Computed values

Crystal; Symmetry; System; Functional; Remark; Result
MnFe3PdNi5; #25; -; r²SCAN; doubtful: it relaxed to a cell whose proportions differ from the given one's by over 8%; "density of states within about 0.2 eV of the Fermi level 0.626 states/eV per atom; spin polarisation near the Fermi level -53.71 %; shear modulus (Hill average) 70.82 GPa; Young's modulus (Hill average) 187.4 GPa; largest spin moment on one atom 3.726 μB; Poisson's ratio (Hill average) 0.323"
Ti2WAl2; #12; -2.4% equibiaxial strain in (001); rMS-RPBEl; -; density of states within about 0.2 eV of the Fermi level 0.622 states/eV per atom
Sc3Cu4; I4/mmm; -; HISS; -; "density of states within about 0.2 eV of the Fermi level 0.346 states/eV per atom; spin polarisation near the Fermi level 17.09 %; largest spin moment on one atom 0.307 μB"
NbPtS4; P2/m; -; HSE06+D3(BJ); -; density of states within about 0.2 eV of the Fermi level 0.460 states/eV per atom
CSi4; Imm2; +1.5% biaxial strain in the (001) plane; GFN1-xTB (tight binding); doubtful: the k-mesh, or the interpolation on it, may be too coarse; density of states within about 0.2 eV of the Fermi level 0.050 states/eV per atom
Pt3Se4Te2; #8; -; rev-vdW-DF2; -; density of states within about 0.2 eV of the Fermi level 0.345 states/eV per atom
PtCuAl; #74; -; r2SCAN+rVV10; -; density of states within about 0.2 eV of the Fermi level 0.366 states/eV per atom
TaW3Ir2; #65; -; r2SCAN+rVV10; -; density of states within about 0.2 eV of the Fermi level 0.421 states/eV per atom
ordered NiS0.5Se0.5; #115; -; GAM; doubtful: it relaxed to a cell whose proportions differ from the given one's by over 8%; "density of states within about 0.2 eV of the Fermi level 0.450 states/eV per atom; mean Fermi velocity 2.563 10⁵ m/s"
Al5N3PSb; #160; -; r²SCAN; -; density of states within about 0.2 eV of the Fermi level 0.152 states/eV per atom
NiAs-type niobium(II) sulfide; -; -; HSE12; -; "density of states within about 0.2 eV of the Fermi level 0.475 states/eV per atom; mean Fermi velocity 7.514 10⁵ m/s"
MoPt3; Pm-3m; -; r²SCAN; -; "density of states within about 0.2 eV of the Fermi level 0.707 states/eV per atom; mean Fermi velocity 3.763 10⁵ m/s; spin polarisation near the Fermi level 67.07 %; shear modulus (Hill average) 110.0 GPa; Young's modulus (Hill average) 290.2 GPa; elastic constant C11 370.8 GPa"
Al2Ga2N3As; #156; under uniaxial strain of -3.6% in the [0001] direction, other dimensions fixed; LDA; -; density of states within about 0.2 eV of the Fermi level 0.085 states/eV per atom
HfPd8; #139; -; AM05; -; density of states within about 0.2 eV of the Fermi level 0.970 states/eV per atom
Ag7Ge; #225; in the Pd7Ge lattice; PBEsol; -; density of states within about 0.2 eV of the Fermi level 0.246 states/eV per atom
Zr2MoGe2; #127; +3% equibiaxial strain in (100); revTPSS; doubtful: the k-mesh, or the interpolation on it, may be too coarse; density of states within about 0.2 eV of the Fermi level 0.333 states/eV per atom